## TiMo2B4 (Immm)
DFT (PBEsol) results
lowest optical phonon frequency at Γ (imaginary shown as negative): 201.4 cm^-1
λ_ep: 0.406
electron mean free path at room temperature: 8.352 nm

## CrB-type VB (Cmcm, orthorhombic), +2.4% isotropic strain within the (100) plane
vdW-DF3-opt2 results
lowest optical phonon frequency at Γ (imaginary shown as negative): 269.0 cm^-1

## tetragonal Al2InBN4 (P-42m, tetragonal), under 5 GPa
DFT (PBEsol) results
lowest optical phonon frequency at Γ (imaginary shown as negative): 207.2 cm^-1
average lattice thermal conductivity at room temperature: 58.35 W/m-K
κ_lat ⊥ c at room temperature: 61.41 W/m-K
lattice thermal conductivity in the c direction at room temperature: 52.22 W/m-K
direction-averaged lattice contribution to the thermal conductivity at room temperature with every element isotopically pure: 58.95 W/m-K

## rhombohedral SrPb3S4 (strontium lead sulfide) (R-3m, rhombohedral)
DFT (PBEsol) results
lowest optical phonon frequency at Γ (imaginary shown as negative): 37.56 cm^-1

## orthorhombic Ba3SnS4 (barium tin sulfide) (Pmm2, orthorhombic), under 2 GPa
r2SCAN meta-GGA results
lowest optical phonon frequency at Γ (imaginary shown as negative): 43.84 cm^-1

## CdZn3Se3Te (Pmm2), +2.4% uniaxial strain along [010], other dimensions held
PET-OMat-S (machine-learned potential) results
lowest optical phonon frequency at Γ (imaginary shown as negative): 46.19 cm^-1

## cubic Cs2AgPbF6 (cesium silver lead fluoride) (Fm-3m, cubic)
DFT (PBEsol) results
lowest optical phonon frequency at Γ (imaginary shown as negative): 49.89 cm^-1

## trigonal Si7Ge9 (P3m1, trigonal), +2.4% [0001] uniaxial strain
DFT (PBEsol) results
lowest optical phonon frequency at Γ (imaginary shown as negative): 36.98 cm^-1